Computed values

| Compound | Symmetry | Case | Method | Remark | Result |
|---|---|---|---|---|---|
| MnC2O6 | P21/c | -2.4% biaxial strain in the (001) plane | PBE+D3(BJ) | - | maximum spin magnetic moment on a single atom 2.892 Bohr magnetons; ΔE vs. the undeformed cell 1.421 meV atom⁻¹; average in-plane normal stress (+ tensile, − compressive) -0.422 GPa |
| rhombohedral PbSnO$_2$ | R3m | +3% biaxial strain in the (0001) plane, other dimensions held | HSE06@PBE | - | calculated band gap 1.46 eV |
| tetragonal InGa$_2$N$_3$ | I-4m2 | +2% biaxial strain in the (001) plane | PBEsol | - | ΔE vs. the undeformed cell 6.232 meV atom⁻¹; average in-plane normal stress (+ tensile, − compressive) 3.888 GPa |
| monoclinic HfSiN$_2$O | Cc | - | LDA | without LO-TO splitting | highest phonon wavenumber at q = 0 (without LO–TO splitting) 1017 cm^-1 |